First-principles data

At the HSEsol level, In3GaN4 [P-43m] (remark: doubtful: it includes the strain energy of another functional's geometry) shows an energy of mixing ΔE_mix (reference states: GaN and InN, both in space group F-43m) of 33.11 meV atom⁻¹. At the RPA@r²SCAN level, ordered In0.5Ga0.5N [P-4m2, no. 115] shows an energy of mixing ΔE_mix (reference states: GaN and InN, both in space group F-43m) of 46.60 meV atom⁻¹.